Simulation summary

| formula | symmetry | case | functional | result |
|---|---|---|---|---|
| inverse spinel MgGa₂O₄ | No. 74 | neutral missing Ga atom (VGa) (4-fold site), supercell size: 28 atoms | r2SCAN+rVV10 | cell spin magnetic moment 3 μ_B; max. atomic spin moment m_s 0.596 μ_B |
| marcasite FeTe₂ | No. 58 | - | PBEsol | DOS within ~0.2 eV of E_F 0.113 states/eV per atom |
| phenacite-type Ge₃N₄ | - | neutral missing Ge atom (VGe), supercell size: 28 atoms, chemical potential limit: N-rich | PBEsol | defect formation energy 8.97 eV |
| As2 Ca1 Zn2 | No. 164 | (101̄1) surface, film thickness 6.4 Å | PET-OMAD-S (machine-learned potential) | specific surface energy 0.84 J/m^2 |